Computed values

Formula  Symmetry  Case  Theory  Volume [Å³/atom]
Dy9Cr4P  P63/mmc  -  PBE  24.0
Mn3Sn  P63/mmc  FM spin arrangement  AM05  13.2
SrAlGe  P-6m2  -  r²SCAN  25.5
Ba4PdO6  R-3c  +0.8% biaxial strain in the (10-10) plane  r²SCAN  17.6
ZrMoN2  P-3m1  -1.5% biaxial strain in the (11-20) plane  r2SCAN+D3(BJ)  10.8
AsTaTe4  Cmmm  under 0.5 GPa  MACE-MPA-0 (machine-learned potential)  30.1
ZrTi3Se8  P-4m2  -  MACE-MPA-0 (machine-learned potential)  24.7
Sn7Si9  R3m  (0001) plane strained biaxially by -3%  PBEsol  24.9